Computed values

Calculations on PdSO3 (C2/m) with r2SCAN+rVV10 yield a mean electron effective mass of 1.20 m_e.
Calculations on NaNpW2O8 (I-4) with r2SCAN+U yield an electrons per atom (filled shells, Np 6d) of 1.1, a band centre from the valence band top (filled shells, Np 6d) of -5.82 eV, an electrons per atom (filled shells, Np 5f) of 4.1, a band centre from the valence band top (filled shells, Np 5f) of -0.22 eV, an electrons per atom (filled shells, W 5d) of 3.1 and a band centre from the valence band top (filled shells, W 5d) of -6.40 eV.